aqueous cleavage of the Si-C bond of SiF3-CH=CH2 (a cluster model of a low-k film, as made or after a plasma) by acid hydrolysis with H3O⁺, 3 additional explicit H₂O, etchant at 1 mol L⁻¹, alternative pathway (associative) rather than the lowest found / PBE0-D3(BJ)/SMD//B3LYP-D4 (remark: this method missed its lab check; probably too high, as the hydronium must stay beside the bond) / Gibbs free energy barrier at 25 °C (largest rise from the reactants or any preceding minimum): 141.7 kJ/mol
reaction of OH⁻ with Si(C6H5)(OH)2-OSiH3 in water that breaks the Si-O bond (cluster model of a low-k film or silane monolayer), associative attack at 1 molar etchant, with 3 more water molecules included explicitly / ωB97M-V/C-PCM//B3LYP-D4 (remark: this method missed its lab check) / G_rel of the reactant complex (RC) at 25 °C, with the infinitely separated reactants set to zero: -12.7 kJ/mol / first transition-state free energy referenced to the reactants at infinite separation (silicon–oxygen bond formation, 25 °C): 32.6 kJ/mol / Gibbs free energy change for forming the intermediate adduct from the separated reactants at 25 °C: 10.4 kJ/mol / G(TS2) − G(separated reactants) for the Si–O bond-breaking step at 25 °C: 26.6 kJ/mol / Gibbs free energy of the product complex relative to the separated reactants at 25 °C: -15.9 kJ/mol
Sc/Mo co-doped tetragonal HfO2 (P42/nmc) with 6.25% Sc and 3.12% Mo on the cation sites, zero external stress, random alloy modelled by one Hf29Sc2MoO64 SQS / r²SCAN (remark: the same calculation in r2SCAN+rVV10 missed its lab check; the tetragonal cell has distorted in this method) / total energy difference with respect to the polar Pca2_1 polymorph: 59.0 meV per formula unit
bare Nb(110), ordered monolayer of the carboxylic acid C13H26O2 (R-COOH → RCOO* + ½ H2, R = dodecyl), 4.34 molecules per nm², 1 per cell / rev-vdW-DF2 (remark: this kind of calculation missed its lab check; a carboxylate has bent over, and binds through its carbon too) / z_max(molecules) − z_max(uncoated surface), excluding H atoms: 14.0 Å
CH3C(O)2CHC(CH2)O(ads) → CH3C(O)2CHC(CH)O(ads) + H(ads) on the Rh(100) surface / harmonic transition-state theory on RPBE//rev-vdW-DF2 / log10 of the forward rate constant in s⁻¹ at 200 °C: 6.0 / log10 of the forward rate constant in s⁻¹ at 300 °C: 7.3 / log10 of the forward rate constant in s⁻¹ at 400 °C: 8.2 / base-10 logarithm of the per-site reverse rate constant in s⁻¹ at 300 °C and unit coverages: 8.2
COOH adsorbed on Al/Cu-terminated η2-CuAl(001) (axes b < c < a) / r²SCAN+rVV10//rev-vdW-DF2 (remark: the same calculation in rev-vdW-DF2 missed its lab check) / formation energy referenced to gas-phase H2O, CH4 and H2: 0.94 eV
protolytic elimination of HCl from InCl3 + CH3CH2OH to form In(CH3CH2O)Cl2 in the gas phase / collision-limit rate theory on r²SCAN-D4//ωB97X-D3(BJ) (remark: the same calculation in ωB97M-V missed its lab check on rates; no saddle was found, and the real rate may be far lower) / common logarithm of an upper bound on the second-order rate coefficient in cm³ molecule⁻¹ s⁻¹ at 100 °C in the infinite-pressure limit: -20.1 / common logarithm of an upper bound on the second-order rate coefficient in cm³ molecule⁻¹ s⁻¹ at 200 °C in the infinite-pressure limit: -17.9 / common logarithm of an upper bound on the second-order rate coefficient in cm³ molecule⁻¹ s⁻¹ at 300 °C in the infinite-pressure limit: -16.6 / common logarithm of an upper bound on the second-order rate coefficient in cm³ molecule⁻¹ s⁻¹ at 400 °C in the infinite-pressure limit: -15.6
amorphous gallium-zinc oxide (1:5 Ga:Zn), H atom (of a hydroxyl; nearest O at 0.968 and 2.56 Å; its O has Zn at 2.01 Å (which has 4 O), Zn at 2.06 Å (4 O), Zn at 2.10 Å (4 O)) at interstitial H (charge +1; as a hydroxyl; nearest metals Zn at 2.6 Å, Zn at 2.6 Å, Zn at 2.7 Å, Zn at 3.1 Å and Ga at 3.4 Å) / LAK on r²SCAN geometries (remark: such values missed their lab check, which had only other elements; a learned potential made the glass; includes a lasting rearrangement of the glass) / C_Q(²H): 0.293 MHz / electric field gradient asymmetry parameter: 0.01
gaseous YCp2(SH), name: bis(cyclopentadienyl)(sulfanyl)yttrium / ωB97M-V without VV10//ωB97X-D3(BJ) / permanent dipole moment: 3.44 D
RhSi in Pnma, interstitial C, most stable site, C taken from CH4 with release of H2 / PBEsol on rescaled r²SCAN geometries (remark: not checked against measurements) / E_sol (no ZPE): 4.62 eV / solution energy with zero-point vibrational energy (ZPVE) evaluated at the r2SCAN level: 4.09 eV
the gas-phase oxidative addition RuCl2(CO)2 + H2O → RuH(OH)Cl2(CO)2 / ωB97M-V//ωB97X-D3(BJ) (remark: this method missed its lab check on transition metals' reaction enthalpies) / enthalpy change of the reaction at 298 K: 93.9 kJ/mol / Gibbs free energy of reaction at 100 °C and 1 bar: 149.4 kJ/mol / Gibbs free energy of reaction at 200 °C and 1 bar: 164.0 kJ/mol / Gibbs free energy of reaction at 300 °C and 1 bar: 178.5 kJ/mol / Gibbs free energy of reaction at 400 °C and 1 bar: 192.7 kJ/mol
a-InGaZnO (In:Ga:Zn = 5:1:3), O atom (bonded to 2 In and 2 Zn; 2.66 Å from the defect) at interstitial H (charge -1; as H on metal; nearest metals Zn at 1.7 Å, Zn at 1.9 Å, In at 2.3 Å, Ga at 2.4 Å and Zn at 3.1 Å) / r²SCAN (remark: not checked against measurements; a learned potential made the glass; usually not the lowest form at this charge; without the cell's charged background, about 0.2 eV higher per unit of positive charge; with the core hole its sign may differ) / O 1s XPS binding energy shift (initial-state approximation) referenced to the mean of all O sites in the defect-free film: 0.10 eV / change in the atom's initial-state O 1s binding energy on introducing the defect: -0.19 eV
interstitial H in amorphous Ga-Zn-O with an Ga/Zn atomic ratio of 1/1, S1 (162-atom structural model) / HSE06 + transition-state theory with r²SCAN prefactors (remark: a learned potential made the glass; the activation energy is too high, to judge by measurements) / base-10 logarithm of the diffusivity prefactor D0 in cm²/s in the +1 charge state, 100–400 °C: -0.8
HfO2(-111) (monoclinic, clean surface), N atom (bonded to 2 C and Zr, and to Hf of the surface; one of 2 alike) of intact adsorbed Zr(NMe2)4, coverage = 0.76/nm2 / r²SCAN ΔSCF on r²SCAN+rVV10 geometries (remark: its lab check passed, but had no case like this) / N 1s core ionization energy (relative to the vacuum level of the surface with no adsorbate, calibrated using one experimental peak): 402.82 eV
cubic BN, complex of a B vacancy defect and a H interstitial, charge -1, C1 but nearly C3v symmetry, local vibrational mode: the highest of 2, mainly a stretch of N-H / r²SCAN (remark: the neighbours' giving way would lower it by roughly 2%) / 1D anharmonic fundamental frequency along this mode: 2795 cm-1 / anharmonic v = 0 → 2 transition wavenumber: 5314 cm-1 / anharmonic fundamental frequency with H replaced by D: 2097 cm-1 / hydrogen-to-deuterium ratio of anharmonic vibrational wavenumbers: 1.333 / relative anharmonic shift from the harmonic wavenumber: -8.1 %
4H-SiC in P63mc, B on Si's site next to Cl on C's site, 4H polytype, charge +1, spin 1/2, on the hexagonal site of C and the quasi-cubic site of Si, about C1 symmetry, nucleus: C with 4 Si at 1.88 to 1.90 Å, 4.4 Å from the atom with the most spin / HSE / smallest-magnitude principal value of the ¹³C hyperfine tensor: 22.6 MHz / principal ¹³C hyperfine coupling constant of intermediate magnitude: 22.7 MHz / largest-magnitude principal value of the ¹³C hyperfine tensor: 27.2 MHz / part of the ¹³C hyperfine constant a_iso due to core-electron spin polarization: -1.01 MHz
amorphous In-Ga-Zn oxide (In:Ga:Zn = 3:2:1), In atom (bonded to 6 O; 3.53 Å from the defect) at an O vacancy with one H 2.8 Å away (charge -1; as H on metal; the missing O was bonded to 4 In; the metals nearest to the vacant site are In at 1.7 Å, In at 2.0 Å, In at 2.2 Å, In at 2.4 Å and Ga at 3.4 Å) / r²SCAN (remark: not checked against measurements; a learned potential made the glass; it may ionize in a larger cell; metals trap two of the electrons, and in HSE06 such forms are almost never as stable as charge +1; without the cell's charged background, about 0.2 eV higher per unit of positive charge; with the core hole its sign may differ) / In 1s XPS binding energy shift (initial-state approximation) referenced to the mean of all In sites in the defect-free film: -0.19 eV / change in the atom's initial-state In 1s binding energy on introducing the defect: -0.09 eV
α-quartz GeO2 in P3121, Co on Ge's site / r²SCAN (remark: this charge state isn't settled) / Co local moment for q = +4 (PAW sphere): 2.10 Bohr magnetons / Co local moment for q = +1 (PAW sphere): 2.52 Bohr magnetons / Co local moment for q = 0 (PAW sphere): 3.20 Bohr magnetons / Co local moment for q = -1 (PAW sphere): 3.01 Bohr magnetons / Co local moment for q = -2 (PAW sphere): 2.63 Bohr magnetons
amorphous gallium-zinc oxide (2:1 Ga:Zn), O atom (bonded to 3 Ga; 2.63 Å from the defect) at an O vacancy (charge +2; the missing O was bonded to 2 Ga and 1 Zn; nearest metals Ga at 2.0 Å, Ga at 2.4 Å, Zn at 2.9 Å, Ga at 3.0 Å and Zn at 3.7 Å) / HSE06 on r²SCAN geometries (remark: such values missed their lab check; a learned potential made the glass; includes a lasting rearrangement of the glass) / C_Q (e²qQ/h) of ¹⁷O: 6.15 MHz
wurtzite GaN in P6_3mc, no. 186, complex of a Mn substitutional on Ga and a Be interstitial, charge +2, Cs symmetry, local vibrational mode: the 7th highest of 7, in a phonon gap / r²SCAN / fraction of the mode's kinetic energy on a Ga atom 2.27 Å from the defect's Be atom (smaller fraction of 2 such atoms): 0.02
Ni in Fm-3m, V migration by the vacancy mechanism, path: the lowest for long-range travel, on Ni's site, paired with a vacancy of Ni / GGA-PBEsol / migration energy barrier: 1.16 eV
low-cristobalite SiO2(101) (single-silanol coverage: 4.9 nm⁻²), band of the bend of OH bonded to Hf and Si (one mode per cell) at the reacting site before the step O-HfCl3* + H2Se → O-HfCl2(SeH)* + HCl (earlier: HfCl4 binds at O-H and loses Cl as HCl), 1.6 nm² surface cell / r²SCAN+rVV10 (remark: such values missed their lab check in r2SCAN+rVV10) / harmonic frequency: 1131 cm-1 / harmonic frequency of the deuterated isotopologue (D replacing H): 869 cm-1
the reaction AlCl3* → AlCl2* + Cl* on Al/Co-terminated CoAl(110) precovered with 3.3 PF3 per nm², 0.91 nm² cell / rev-vdW-DF2 (remark: this method missed its lab check on clean surfaces' barriers; further bonds break past the saddle) / activation energy from the adsorbed reactant: 0.34 eV / transition-state energy relative to the gas-phase reactant: -1.56 eV / change in transition-state energy from the clean surface, with both energies relative to the gas: 0.04 eV
GaAs (110) surface, otherwise clean, reaction AsH3(g) + Cl* → AsH2* + HCl(g) (exchange with a surface group; the molecule's H atom bonds to the surface group's Cl atom, and the rest of the molecule stays on the surface) at a surface Ga atom, neighbouring As atom carrying H, lateral cell area 1.35 nm² / transition-state theory on r²SCAN+rVV10 (remark: not checked against measurements; the barrier may be largely the molecule's release from another site; the products lie above the transition state) / log10(rate/s⁻¹) per free site from the gas at 1 Torr, 400 °C: -1.9 / log10(rate/s⁻¹) per free site from the gas at 1 Torr, 550 °C: -1.1 / log10(rate/s⁻¹) per free site from the gas at 1 Torr, 700 °C: -0.6 / log10 of the rate constant in s⁻¹ from the adsorbed state at 400 °C: 2.4 / log10 of the rate constant in s⁻¹ from the adsorbed state at 550 °C: 4.2 / log10 of the rate constant in s⁻¹ from the adsorbed state at 700 °C: 5.5